Simulation summary

[LAK] ordered WSe1.75S0.25, substitutional Sb on the W site (Sb_W) (next to 6 Se) in a sheet, doped with 25% antimony (remark: doubtful): M_tot per cell = 1 μ_B, max. atomic spin moment m_s = 0.362 μ_B
[DFT-PBEsol] Gd-Y-Pt-Bi compound GdYPt2Bi2 (R3m), substitutional Lu on the Y site (Lu_Y), 1/4 substitution: M_tot per cell = 28.04 μ_B, max. atomic spin moment m_s = 6.815 μ_B
[DFT-r2SCAN] alpha-V2O5 (Pmmn), substitutional Sn on the vanadium site (Sn_V), doped with 25% tin: M_tot per cell = 1 μ_B, max. atomic spin moment m_s = 0.459 μ_B
[DFT-PBE] cubic perovskite CsCdF3 (Pm-3m), Ba substituting for Cs, 1 in 8 (remark: doubtful): M_tot per cell = 0.180 μ_B, max. atomic spin moment m_s = 0.004 μ_B
[r2SCAN+D3(BJ)] ordered ZnGa0.5Al1.5O4 (R-3m), neutral vacant Zn site (Va_Zn), simulation box of 28 atoms: M_tot per cell = 2 μ_B, max. atomic spin moment m_s = 0.322 μ_B
[DFT-PBEsol] ordered Mg0.5Cd0.5S (R3m), substitutional As on the S site (As_S) (next to 1 Cd and 3 Mg), 1/14 substitution: M_tot per cell = 0.998 μ_B, max. atomic spin moment m_s = 0.256 μ_B
[DFT-PBE] trigonal NbLiO3, substitutional Mn on the Li site (Mn_Li), 1/8 substitution (remark: doubtful: the moment doesn't fit the electron count, so bands are partly filled on this k-mesh): M_tot per cell = 4.601 μ_B, max. atomic spin moment m_s = 4.296 μ_B
[RPBE] BiSrO2Cl (Cmcm), substitutional Se on the Cl site (Se_Cl), doped with 16.7% selenium: M_tot per cell = 1 μ_B, max. atomic spin moment m_s = 0.478 μ_B